Calculated properties

Q: What does r²SCAN+U give for FeLiO4Si in Pc, no. 7?
A: The bulk modulus is 64 GPa.

Task: estimate the r²SCAN+rVV10 result for Li2NaSb in Fm-3m, no. 225.
Answer: bulk modulus 32 GPa